Simulation summary

DFT (PBEsol) predicts that Sc2MnGeTe5 (P3m1) has a largest spin moment on one atom of 4.460 μB.
HSE03 predicts that Ba2HfRuO6 (P4/mmm) (-1.6% equibiaxial strain in (001)) (remark: not the ground state; doubtful: the run may have ended in a false, metastable or unconverged electronic or spin state) has a largest spin moment on one atom of 0.091 μB.
DFT (PBEsol) gives a 2D form of Ge2MoCrTe6 (isotropic in-plane strain of -1%) a largest spin moment on one atom of 3.197 μB.
DFT (PBEsol) predicts that GdLaAg4Sn4 (P4mm) (-1% equibiaxial strain in (110)) has a largest spin moment on one atom of 6.750 μB, an energy relative to the unstrained cell of 1.914 meV/atom and a mean in-plane stress, positive in tension of -1.209 GPa.